Calculated properties

1. yttrium silver zirconium selenide (Y3Ag3ZrSe8) (#166): r2SCAN+rVV10 formation energy -1.41 eV atom⁻¹
2. intermetallic Zr2Ir3Al9 (#63), 193Ir Mössbauer spectroscopy: r2SCAN meta-GGA site-averaged isomer shift δIS (rel. to Ir metal) 0.39 mm/s